Calculated properties

With ωB97M-V//r2SCAN+rVV10, we obtain for the reaction Ga* + 3 F* + 3 C2H6(g) → Ga vacancy + Ga(C2H5)3(g) + 3 HF(g) at a top Ga atom (originally bonded to 6 F) on sixfold-coordinated site on GaF₃(011̄2) (A = 2.01 nm² per surface cell) (remark: r2SCAN+rVV10 missed its lab check on which materials etch) a total reaction energy per atom removed of 7.39 eV.
With ωB97M-V//r2SCAN+rVV10, we obtain for the reaction Mg* + 2 F* + 2 NH3(g) → Mg vacancy + Mg(NH2)2(g) + 2 HF(g) at a top Mg atom (originally bonded to 5 F) on MgF2(110) (1.58 nm² cell) (remark: r2SCAN+rVV10 missed its lab check on which materials etch) a total reaction energy per atom removed of 8.54 eV.
With ωB97M-V//r2SCAN+rVV10, we obtain for the etch reaction SnF4(s) + 2 HBr(g) → SnF2Br2(g) + 2 HF(g) of SnF₄ (bulk) (space group I4/mmm) (remark: only r2SCAN+rVV10 has a lab check's verdict) a total reaction energy per atom removed of 0.76 eV.
With HSE06-D3(BJ)//r2SCAN+rVV10, we obtain for the reaction Ag* + Cl* + CH3OH(g) → Ag vacancy + Ag(OCH3)(g) + HCl(g) at a top Ag atom (originally bonded to 4 Cl) on AgCl(100) surface (A = 1.81 nm² per surface cell) (remark: r2SCAN+rVV10 missed its lab check on which materials etch; the whole slab distorted, so it may not be the real surface) a total reaction energy per atom removed of 4.55 eV.
With r2SCAN+rVV10, we obtain for the reaction Al* + 3 F* + 2 SiBr4(g) → Al vacancy + AlFBr2(g) + 2 SiFBr3(g) at a top Al atom (originally bonded to 5 F) on α-AlF3(11-20) (1.39 nm² cell) (remark: this method missed its lab check on which materials etch) a total reaction energy per atom removed of 3.62 eV.
Calculations on the etch reaction MnCl2(s) + H2O(g) → MnCl(OH)(g) + HCl(g) of MnCl₂ (bulk) (space group R-3m) with rev-vdW-DF2//r2SCAN+rVV10 (remark: only r2SCAN+rVV10 has a lab check's verdict) yield a total reaction energy per atom removed of 2.67 eV.
Calculations on the reaction Fe* + 2 Cl* + NH3(g) → Fe vacancy + FeCl2(NH3)(g) at a top Fe atom (originally bonded to 5 Cl) on FeCl₂(101̄4) surface (A = 1.50 nm² per surface cell) with RPBE//r2SCAN+rVV10 (remark: not checked against measurements; includes a rearrangement of the surface; its electronic state is in doubt; the vacancy's form may be peculiar to r2SCAN+rVV10) yield a total reaction energy per atom removed of -0.73 eV.
Calculations on the reaction Y* + 3 F* + CO(g) → Y vacancy + YF3(CO)(g) at a top Y atom (originally bonded to 8 F) on YF₃(010) surface (A = 1.66 nm² per surface cell) with rev-vdW-DF2//r2SCAN+rVV10 (remark: not checked against measurements) yield a total reaction energy per atom removed of 5.08 eV.
With ωB97M-V//r2SCAN+rVV10, we obtain for the reaction Zr* + 4 F* + Ga(NMe2)3(g) → Zr vacancy + ZrF3(NMe2)(g) + GaF(NMe2)2(g) at a top Zr atom (originally bonded to 6 F) on ZrF₄ in the amorphous phase (A = 1.39 nm² per surface cell) (remark: r2SCAN+rVV10 missed its lab check on which materials etch; one site of one small amorphous model) a total reaction energy per atom removed of 3.42 eV.
With rev-vdW-DF2//r2SCAN+rVV10, we obtain for the etch reaction CuCl(s) + NH3(g) → CuCl(NH3)(g) of bulk CuCl (space group F-43m) (remark: only r2SCAN+rVV10 has a lab check's verdict) a total reaction energy per atom removed of 0.30 eV.